First-principles data

rev-vdW-DF2 gives Pb3GeO4 [Cm] a Pb-site bond length averaged over the 4 nearest neighbours of 2.339 Å.
PBE predicts that SnPbSi [Cm] has a Pb-site bond length averaged over the 4 nearest neighbours of 2.795 Å.
PBE predicts that ZnCdPb₄O₆ [Cm] has a Pb-site bond length averaged over the 4 nearest neighbours of 2.363 Å.